With GGA-PBEsol, we obtain for diffusion of the pair of substitutional B and a vacancy on Si sites along the (114)[1-10] symmetric tilt grain boundary in C11b WSi2 (remark: not checked against measurements) a point-defect segregation energy from bulk WSi2 (negative if exothermic) of -3.00 eV.